Compound; Space group; Case; Functional; Remark; Mean density of states in a window of roughly ±0.4 eV centred on EF [states/eV per atom]
BaNb6ZnO9; Pmm2; middle one of the dopant pairs; DFT-PBEsol; -; 0.322
LaNiBi; P63/mmc; Cd-for-Bi substitution (Cd_Bi), sublattice concentration 1/12; r2SCAN+rVV10; -; 0.510
Hf3Co2Ga4; P3; -; DFT (LDA); -; 0.522
SbAs3; Fdd2; -; revTPSS; -; 0.132
Y2Pt3CuGe4; P-4m2; neutral Y monovacancy (V_Y), 30-atom supercell; DFT-HSE06; -; 0.365
CaAg2Cu9; C2/m; -; HSEsol; -; 0.259
Mg5Ta3N8; R-3m; neutral N monovacancy (V_N) (next to 3 Mg and 3 Ta), 32-atom supercell; DFT-r2SCAN; -; 0.182
In3Al2N3As2; Cm; neutral In monovacancy (V_In) (site 1 of 3), 30-atom supercell; DFT-HSE06; doubtful: a missing or small moment may come from starting with too little spin, or none; 0.191
Ni4Si; I4/m; Zn-for-Ni substitution (Zn_Ni), Zn doping level: 4.17%; v2-sregTM; -; 1.055
YCuAl2; C2/m; -; r2SCAN+rVV10; -; 0.487
In8N5As3; P3m1; neutral N vacancy (site 1 of 5), 48-atom cell; DFT-HSE06; -; 0.115
Cu3Au-type Pt3In; -; -; rMS-RPBEl; -; 0.666
ordered YHf0.5Zr0.5N2; P2/m; neutral Y-on-Hf antisite defect (Y_Hf), 32-atom supercell; DFT-HSE06; -; 0.176
Pt2Sn3; P63/mmc; Al substituting for Sn (10-fold site), 16.7% Al; DFT-PBEsol; -; 0.301
Ba2AuGa3Al4; P-4m2; La-for-Ba substitution (La_Ba), sublattice concentration 1/8; DFT-PBEsol; -; 0.334
MgNiIn5; P4/mmm; Ca-for-Mg substitution (Ca_Mg), sublattice concentration 1/4; r2SCAN+SOC; -; 0.400
HfTiGe; P31m; neutral Ge monovacancy (V_Ge) (next to 3 Hf and 6 Ti), 27-atom supercell; SCAN+rVV10; -; 0.676
Sc2Pt4AlGe; Amm2; Ni-for-Pt substitution (Ni_Pt) (next to 1 Al, 2 Ge, 4 Pt and 4 Sc), sublattice concentration 1/12; r2SCAN+rVV10; -; 0.303
Ti2GaC MAX phase; -; P-for-C substitution (P_C), sublattice concentration 1/8; DFT-r2SCAN; -; 0.389
BaPdAg2Ga4; R-3m; -; DFT-PBEsol; -; 0.409
SnSi3CGe3; Pmm2; Al-for-Si substitution (Al_Si) (next to 2 C), Al doping level: 16.7%; r2SCAN+D3(BJ); -; 0.131
PtAu15; P-6m2; neutral Pt-on-Au antisite defect (Pt_Au) (site 5 of 5), 32-atom supercell; DFT-HSE06; -; 0.281
Ta2NbN3; Amm2; O substituting for N (next to 6 Ta), 6.67% O; DFT-PBEsol; -; 0.098
Sr2IrAuC; P4/mmm; -; DFT-r2SCAN; -; 0.334